First-principles data

* CsCu₄Au₆ in P4/mmm, (001) surface: PBE work function φ 1.52 eV
* ReP2 in Pnnm, (110) surface: r²SCAN work function φ 4.93 eV
* ScHf₂S₆ in R3̄m, (0001) surface: r²SCAN work function φ 6.50 eV
* PdBi in Cmcm, (110) surface: r²SCAN work function φ 4.17 eV
* Ac₂CoRu₃B₄ in C2, (100) surface, no spin: r²SCAN work function φ 3.87 eV
* BaPd2 in P6/mmm, (10-11) surface: PBE work function φ 3.55 eV
* NiB in Cmcm, (130) surface, no spin: PBE work function φ 5.26 eV
* Heusler LaAu2In in Fm-3m, (100) surface: PBE work function φ 4.14 eV
* CaLaCuSi₂ in Cmcm, (010) surface: r²SCAN work function φ 2.55 eV
* PdPb₂ in I4/mcm, (332) surface: r2SCAN+rVV10 work function φ 4.15 eV
* LaNiSi in Cmce, (110) surface, no spin: r2SCAN+rVV10 work function φ 2.26 eV
* LaRh2Ge2 in I4/mmm, (103) surface: r²SCAN work function φ 3.92 eV
* WB3 in C2/m, (310) surface: r²SCAN work function φ 4.91 eV
* Ba₂PtTiO₆ in Fm3̄m, (210) surface: r²SCAN work function φ 4.20 eV
* BaSrAgSi in Pmmn, (001) surface: PBE work function φ 2.07 eV
* nickel diselenide in P3̄m1, (001) surface, no spin: r2SCAN+rVV10 work function φ 5.26 eV
* Li2ZrPtSb2 in P-4m2, (001) surface: r2SCAN+rVV10 work function φ 3.48 eV
* LaNiGe₂ in Cmcm, (110) surface, no spin: r²SCAN work function φ 2.95 eV
* tetragonal BaNi₂As₂ in I4/mmm, (103) surface, no spin: r²SCAN work function φ 3.57 eV
* SrPd₂Si₂ in I4/mmm, (112) surface: r2SCAN+rVV10 work function φ 3.75 eV
* SrPtP in P2₁3, (110) surface: r²SCAN work function φ 2.30 eV
* LiRaPt₂Al₂ in P3̄m1, (0001) surface: r2SCAN+rVV10 work function φ 1.88 eV
* Zr₅CuSb₃ in P6₃/mcm, (101̄0) surface: r²SCAN work function φ 4.11 eV
* BaAg₂As₂ in I4/mmm, (001) surface: PBE work function φ 2.28 eV